Computed values

* Ni2AgSn6 [C2/m]: r2SCAN density of states within about 0.2 eV of the Fermi level 0.429 states/eV per atom
* YRu2Hg3 [P6/mmm]: WC net magnetic moment 0.2 μB/atom
* SrSiCl₆ [Fm3̄m]: LDA (remark: doubtful) hole mass (harmonic mean over directions) 1.899 m_e
* Cs3NbO2S2 [Imm2]: DSH calculated smallest direct gap 5.543 eV
* EuPtAl₂ intermetallic [R3m]: PBEsol+SOC (remark: doubtful) density of states within about 0.2 eV of the Fermi level 1.623 states/eV per atom
* Ag5Mn2Sb [I4/mmm], on the lattice of Pd5Mn2Sb: PBEsol net magnetic moment 0.0 μB/atom
* ScNiZnAl intermetallic [F4̄3m]: WC density of states within about 0.2 eV of the Fermi level 0.490 states/eV per atom, mean Fermi velocity 4.340 10⁵ m/s
* BiYSr₂O₂Te₃ [Cm]: r2SCAN volume 28 Å³/atom
* barium metaniobate (BaNb₂O₆) [Pmma]: r2SCAN mean electron effective mass 0.65 m_e
* Cs2NaYbCl6 [Fm-3m], +1.2% biaxial strain in the (001) plane: TASK (remark: doubtful) hole mass (harmonic mean over directions) 2.218 m_e
* Cs2SrZn2S4 [C2/m]: r2SCAN volume 28 Å³/atom
* ZrSn2S6 [P-3m1], on the lattice of ZrSn2Se6: N12-SX calculated band gap 2.1 eV